First-principles data

NbCo4Ir [F-43m] by DFT-r2SCAN => interband ε2 at 3 eV 21, interband ε2 at 5 eV 9.2
GaRh5S8 [F-43m] by DFT-r2SCAN => interband ε2 at 3 eV 9.0, interband ε2 at 5 eV 7.0
Sr5Si6 [Cmmm, #65] by DFT-r2SCAN => interband ε2 at 0.5 eV 21, interband ε2 at 0.75 eV 16, interband ε2 at 1 eV 21, interband ε2 at 1.25 eV 11, interband ε2 at 1.5 eV 6.8, interband ε2 at 2 eV 6.1
MgHfPt6 [P4/mmm] by DFT-r2SCAN => interband ε2 at 0.5 eV 23, interband ε2 at 0.75 eV 35, interband ε2 at 1 eV 31, interband ε2 at 1.25 eV 27, interband ε2 at 1.5 eV 26, interband ε2 at 2 eV 27
Pd15AuBi4 [P4/mmm, #123] by DFT-r2SCAN => interband ε2 at 0.5 eV 62, interband ε2 at 0.75 eV 55, interband ε2 at 1 eV 53, interband ε2 at 1.25 eV 44, interband ε2 at 1.5 eV 39, interband ε2 at 2 eV 34
VNi2Ru [P4/mmm, #123] by DFT-r2SCAN => interband ε2 at 0.5 eV 59, interband ε2 at 0.75 eV 86, interband ε2 at 1 eV 71, interband ε2 at 1.25 eV 68, interband ε2 at 1.5 eV 63, interband ε2 at 2 eV 46
AgIr4S8 [C2/m, #12] by DFT-r2SCAN => interband ε2 at 3 eV 11, interband ε2 at 5 eV 9.4
Zr6RhGa2 [P-62m, #189] by DFT-r2SCAN => interband ε2 at 0.5 eV 65, interband ε2 at 0.75 eV 38, interband ε2 at 1 eV 29, interband ε2 at 1.25 eV 20, interband ε2 at 1.5 eV 22, interband ε2 at 2 eV 21
ZrCoRuSn [F-43m] by DFT-r2SCAN => interband ε2 at 3 eV 20, interband ε2 at 5 eV 12
Y3Cu2Al7 [R-3m, #166] by DFT-r2SCAN => interband ε2 at 0.5 eV 41, interband ε2 at 0.75 eV 24, interband ε2 at 1 eV 24, interband ε2 at 1.25 eV 28, interband ε2 at 1.5 eV 31, interband ε2 at 2 eV 29
Ba2IrSi [R3m, #160] by r²SCAN+rVV10 => interband ε2 at 0.5 eV 39, interband ε2 at 0.75 eV 24, interband ε2 at 1 eV 25, interband ε2 at 1.25 eV 20, interband ε2 at 1.5 eV 12, interband ε2 at 2 eV 11
Y3Cu2Ag3 [P-62m, #189] by DFT-r2SCAN => interband ε2 at 3 eV 7.8, interband ε2 at 5 eV 5.1
Cu2IrIn [P4/mmm, #123] by DFT-r2SCAN => interband ε2 at 0.5 eV 43, interband ε2 at 0.75 eV 28, interband ε2 at 1 eV 30, interband ε2 at 1.25 eV 25, interband ε2 at 1.5 eV 24, interband ε2 at 2 eV 16
Y4SiS3 [Pm-3m, #221] by DFT-r2SCAN => interband ε2 at 0.5 eV 40, interband ε2 at 0.75 eV 17, interband ε2 at 1 eV 5.4, interband ε2 at 1.25 eV 5.2, interband ε2 at 1.5 eV 6.0, interband ε2 at 2 eV 5.7
HfVMo [Imma, #74] by DFT-r2SCAN => interband ε2 at 0.5 eV 81, interband ε2 at 0.75 eV 59, interband ε2 at 1 eV 42, interband ε2 at 1.25 eV 36, interband ε2 at 1.5 eV 38, interband ε2 at 2 eV 37
LaCoGa2 [Cmcm, #63] by DFT-r2SCAN => interband ε2 at 0.5 eV 61, interband ε2 at 0.75 eV 39, interband ε2 at 1 eV 38, interband ε2 at 1.25 eV 28, interband ε2 at 1.5 eV 22, interband ε2 at 2 eV 20
Mg5Pt6Sn [Cmmm] by DFT-r2SCAN => interband ε2 at 3 eV 11, interband ε2 at 5 eV 5.6
Er4YAl15 [R-3m, #166] by DFT-r2SCAN => interband ε2 at 0.5 eV 71, interband ε2 at 0.75 eV 47, interband ε2 at 1 eV 40, interband ε2 at 1.25 eV 32, interband ε2 at 1.5 eV 33, interband ε2 at 2 eV 32
Tb2RuB6 [Pbam, #55] by DFT-r2SCAN => interband ε2 at 0.5 eV 13, interband ε2 at 0.75 eV 8.0, interband ε2 at 1 eV 12, interband ε2 at 1.25 eV 15, interband ε2 at 1.5 eV 17, interband ε2 at 2 eV 17
Y3Ga [Immm] by DFT-r2SCAN => interband ε2 at 0.5 eV 58, interband ε2 at 0.75 eV 44, interband ε2 at 1 eV 30, interband ε2 at 1.25 eV 21, interband ε2 at 1.5 eV 19, interband ε2 at 2 eV 19
Ta2Co3 [Fdd2] by DFT-r2SCAN => interband ε2 at 0.5 eV 99, interband ε2 at 0.75 eV 75, interband ε2 at 1 eV 52, interband ε2 at 1.25 eV 49, interband ε2 at 1.5 eV 44, interband ε2 at 2 eV 34
Er3Cu4Ge4 [Immm, #71] by DFT-r2SCAN => interband ε2 at 0.5 eV 37, interband ε2 at 0.75 eV 22, interband ε2 at 1 eV 14, interband ε2 at 1.25 eV 14, interband ε2 at 1.5 eV 15, interband ε2 at 2 eV 18
BaCaCuSi3 [Fmmm] by DFT-r2SCAN => interband ε2 at 0.5 eV 21, interband ε2 at 0.75 eV 20, interband ε2 at 1 eV 11, interband ε2 at 1.25 eV 9.4, interband ε2 at 1.5 eV 11, interband ε2 at 2 eV 10
PaRuPt2 [P4/mmm] by DFT-r2SCAN => interband ε2 at 0.5 eV 15, interband ε2 at 0.75 eV 23, interband ε2 at 1 eV 26, interband ε2 at 1.25 eV 24, interband ε2 at 1.5 eV 21, interband ε2 at 2 eV 17
Y4AsPTe2 [P2/m, #10] by r²SCAN+rVV10 => interband ε2 at 0.5 eV 10, interband ε2 at 0.75 eV 4.2, interband ε2 at 1 eV 2.3, interband ε2 at 1.25 eV 1.4, interband ε2 at 1.5 eV 6.4, interband ε2 at 2 eV 4.6
Au4In2Si [P21/m] by DFT-r2SCAN => interband ε2 at 0.5 eV 115, interband ε2 at 0.75 eV 75, interband ε2 at 1 eV 56, interband ε2 at 1.25 eV 43, interband ε2 at 1.5 eV 37, interband ε2 at 2 eV 20
D023 TiAl3 by DFT-r2SCAN => interband ε2 at 3 eV 18, interband ε2 at 5 eV 17
Au4ZnIn [P21/m] by DFT-r2SCAN => interband ε2 at 3 eV 8.3, interband ε2 at 5 eV 4.4
Pd3Zn2 [P4/mmm, #123] by DFT-r2SCAN => interband ε2 at 0.5 eV 57, interband ε2 at 0.75 eV 44, interband ε2 at 1 eV 31, interband ε2 at 1.25 eV 20, interband ε2 at 1.5 eV 16, interband ε2 at 2 eV 13
Ba2Sr3Pd2 [C2/m] by DFT-r2SCAN => interband ε2 at 0.5 eV 47, interband ε2 at 0.75 eV 35, interband ε2 at 1 eV 27, interband ε2 at 1.25 eV 23, interband ε2 at 1.5 eV 16, interband ε2 at 2 eV 9.5
Co2PdSe6 [C2/m, #12] by r²SCAN+rVV10 => interband ε2 at 0.5 eV 19, interband ε2 at 0.75 eV 16, interband ε2 at 1 eV 19, interband ε2 at 1.25 eV 26, interband ε2 at 1.5 eV 23, interband ε2 at 2 eV 18
Ca2PtAu3Ga4 [P-4m2] by DFT-r2SCAN => interband ε2 at 3 eV 5.3, interband ε2 at 5 eV 5.9